Calculated properties

With rSCAN, we obtain for Hf2ZrSnO8 (Cmmm) a calculated bandgap energy of 3.21 eV.
With HSE06+D3(BJ), we obtain for MgCdZn2S4 (P3m1) (under biaxial strain of -1.5% in the (0001) plane) a calculated bandgap energy of 2.78 eV.